First-principles data

sapphire (Al₂O₃), C at the Al position adjacent to Ga at the Al position, charge +2, spin 1/2, about C1 symmetry, nucleus: Al with 6 O at 1.83 to 1.97 Å, 1.86 Å from the atom with the most spin by r²SCAN on HSE06 geometries -> quadrupole coupling eQVzz/h of ²⁷Al -2.31 MHz, net spin on the atom (in its Voronoi cell) -0.008 electrons
wurtzite AlN [P6₃mc], C at the N position adjacent to Hf at the Al position, charge +1, spin 1/2, about C3v symmetry, nucleus: Al with 4 N at 1.88 to 1.95 Å, 7.05 Å from the atom with the most spin by DD-PBE0 on HSE06 geometries -> quadrupole coupling eQVzz/h of ²⁷Al 5.11 MHz, net spin on the atom (in its Voronoi cell) 0.001 electrons